Computed values

ZrSi2 [Cmcm] by PBEsol => electron-phonon mass enhancement parameter λ 0.198, 300 K electron mean free path 16.58 nm
platinum, +1% (110) biaxial strain by PBEsol => electron-phonon mass enhancement parameter λ 0.550, 300 K electron mean free path 5.765 nm [observed: unstrained Pt (Fm-3m): electron–phonon coupling constant = 0.6 (empirical, from tunnelling, Tc and specific heat)]
D03 Mg3Y by PBEsol => electron-phonon mass enhancement parameter λ 0.259, 300 K electron mean free path 10.40 nm
LaYGa2 [Amm2] by r2SCAN => electron-phonon mass enhancement parameter λ 0.398, 300 K electron mean free path 3.628 nm
PtAl7 [Fmmm] by PBEsol => electron-phonon mass enhancement parameter λ 0.588, 300 K electron mean free path 8.253 nm
ZrNbMoCu [F-43m], on the lattice of ZrNbMoIr by r2SCAN => electron-phonon mass enhancement parameter λ 0.610, 300 K electron mean free path 3.385 nm
TaTi2N3 [Amm2] by r2SCAN => electron-phonon mass enhancement parameter λ 0.918, 300 K electron mean free path 1.818 nm
Hf3CN2 [Immm], with the lattice vectors of Ti3CN2 by r2SCAN => electron-phonon mass enhancement parameter λ 0.432, 300 K electron mean free path 13.50 nm